formula	case	method	remark	thermochemical reaction threshold ΔE(0 K) [eV]
gas-phase dissociative electron attachment e⁻ + BCl2(OSiMe3) → BCl2 + OSiMe3⁻	-	PBE0-D3(BJ)//ωB97X-D3(BJ)	not checked against measurements	3.56
dissociative electron attachment to gas-phase IrO$_2$F yielding O⁻ and IrOF	-	CCSD(T)//ωB97X-D3(BJ)	not checked against measurements; some of this molecule's thresholds have a large triples correction	2.89
gas-phase dissociative electron attachment e⁻ + TaF4(SMe) → TaF4 + SMe⁻	-	r2SCAN-D4//ωB97X-D3(BJ)	not checked against measurements	1.60
the gas-phase dissociative ionization e⁻ + ReOF4 → ReOF3⁺ + F + 2 e⁻	-	ωB97M-V//ωB97X-D3(BJ)	not checked against measurements	14.38
gas-phase ion-pair formation e⁻ + SbMe2(iPr) → SbMe2⁻ + iPr⁺ + e⁻	-	r2SCAN-D4//ωB97X-D3(BJ)	not checked against measurements	8.64
gas-phase dissociative electron attachment e⁻ + GeCl2(NHMe2) → GeCl(NHMe2)⁻ (as loosely held pieces) + Cl	-	r2SCAN-D4//ωB97X-D3(BJ)	not checked against measurements	3.57
the gas-phase dissociative electron attachment e⁻ + WCl5(PMe3) → WCl4(PMe3)⁻ + Cl	-	B2GP-PLYP-D3(BJ)//ωB97X-D3(BJ)	not checked against measurements	0.83
the gas-phase dissociative electron attachment e⁻ + IrOI → IrO⁻ + I	-	r2SCAN-D4//ωB97X-D3(BJ)	not checked against measurements; a ground state's spin is unsure	0.88
gas-phase dissociative ionization e⁻ + nPrCHO → CH3CH2CHCHO⁺ (rearranged) + H + 2 e⁻	parent molecule: butanal	B2GP-PLYP-D3(BJ)//ωB97X-D3(BJ)	this method's mean absolute error is over its lab check's limit	10.53
NH$_2$⁻ formation from SnH(NH$_2$)$_2$ by gas-phase DEA with loss of neutral SnH(NH$_2$)	-	B2GP-PLYP-D3(BJ)//ωB97X-D3(BJ)	not checked against measurements	0.87
dissociative electron attachment to gas-phase MoOCl$_3$ yielding MoCl$_3$⁻ + O	-	r2SCAN-D4//ωB97X-D3(BJ)	not checked against measurements	3.99
reaction C$_2$F(g) + e⁻ → CF⁺(g) + C⁻(g) + e⁻	parent molecule: fluoroethynyl radical	ωB97M-V//ωB97X-D3(BJ)	not checked against measurements	13.04
gas-phase electron-impact dissociative ionization NbH$_5$ + e⁻ → NbH$_4$⁺ (rearranged) + H + 2e⁻	-	B2GP-PLYP-D3(BJ)//ωB97X-D3(BJ)	not checked against measurements	9.97
dissociative electron attachment to gas-phase ReO$_2$Br yielding Br⁻ and ReO$_2$	-	CCSD(T)//ωB97X-D3(BJ)	not checked against measurements; some of this molecule's thresholds have a large triples correction	0.89
gas-phase dissociative ionization e⁻ + RhCp(CO)(N2) → RhCp(CO) + N2⁺ + 2 e⁻	-	B2GP-PLYP-D3(BJ)//ωB97X-D3(BJ)	not checked against measurements; a ground state's spin is unsure	16.78
dissociative electron capture by Te(CF$_3$) in the gas phase to form Te⁻ and CF$_3$	-	CCSD(T)//ωB97X-D3(BJ)	not checked against measurements	0.24
gas-phase dissociative ionization e⁻ + ZrF2(NMe2)2 → ZrF(NMe2)2⁺ + F + 2 e⁻	-	ωB97M-V//ωB97X-D3(BJ)	not checked against measurements	12.57
Cl⁺ fragment ion production via e⁻ + SiCl$_2$(NH$_3$) → SiCl(NH$_3$) + Cl⁺ + 2e⁻ in the gas phase	-	PBE0-D3(BJ)//ωB97X-D3(BJ)	not checked against measurements	17.36
reaction VO$_2$Cl(g) + e⁻ → VOCl⁺(g) + O⁻(g) + e⁻	-	B2GP-PLYP-D3(BJ)//ωB97X-D3(BJ)	not checked against measurements	13.31
reaction MoBr2(CO)2(g) + e⁻ → MoBr(CO)2(g) + Br⁻(g)	-	r2SCAN-D4//ωB97X-D3(BJ)	not checked against measurements; a ground state's spin is unsure	0.33
Cl⁺ fragment ion production via e⁻ + SbCl$_2$ → SbCl + Cl⁺ + 2e⁻ in the gas phase	-	B2GP-PLYP-D3(BJ)//ωB97X-D3(BJ)	not checked against measurements	16.05
gas-phase dissociative ionization e⁻ + La(tBu)Cl2 → La(tBu)Cl⁺ (rearranged) + Cl + 2 e⁻	-	B2GP-PLYP-D3(BJ)//ωB97X-D3(BJ)	not checked against measurements	10.46
dissociative electron attachment to gas-phase As(O)H yielding AsH⁻ + O	-	CCSD(T)//ωB97X-D3(BJ)	not checked against measurements	3.63
gas-phase dissociative electron attachment e⁻ + MoO2(NEt2) → MoO(NEt2) + O⁻	-	PBE0-D3(BJ)//ωB97X-D3(BJ)	not checked against measurements	5.04
electron-impact polar dissociation of OsO gas to O⁻ + Os⁺	-	B2GP-PLYP-D3(BJ)//ωB97X-D3(BJ)	not checked against measurements; a ground state's spin is unsure; lacks the spin-orbit correction	12.12
dissociative electron attachment to gas-phase CH$_2$SiH$_3$ yielding SiH$_3$CH⁻ + H	parent molecule: silylmethyl radical	PBE0-D3(BJ)//ωB97X-D3(BJ)	not checked against measurements	3.24
F⁺ fragment ion production via e⁻ + TiF$_2$(OH)$_2$ → TiF(OH)$_2$ + F⁺ + 2e⁻ in the gas phase	-	r2SCAN-D4//ωB97X-D3(BJ)	not checked against measurements	23.56
RuF2⁻ formation through loss of neutral OH in DEA to gaseous RuF2(OH)	-	ωB97M-V//ωB97X-D3(BJ)	not checked against measurements	0.39
gas-phase dissociative ionization e⁻ + ZnCl(hfac) → Zn(hfac)⁺ + Cl + 2 e⁻	hfac: hexafluoroacetylacetonato	PBE0-D3(BJ)//ωB97X-D3(BJ)	not checked against measurements	12.26
MoF$_2$Cl$_2$⁺ formation from gas-phase MoF$_3$Cl$_2$ (e⁻ + MoF$_3$Cl$_2$ → MoF$_2$Cl$_2$⁺ + F + 2e⁻)	-	ωB97M-V//ωB97X-D3(BJ)	not checked against measurements	12.78
the gas-phase dissociative ionization e⁻ + Ru(EtCp)Me → RuMe⁺ + EtCp + 2 e⁻	-	r2SCAN-D4//ωB97X-D3(BJ)	not checked against measurements; a ground state's spin is unsure	11.26
gas-phase DEA channel Lu(OH)$_3$ + e⁻ → Lu(OH)$_2$⁻ + OH	-	CCSD(T)//ωB97X-D3(BJ)	not checked against measurements	4.12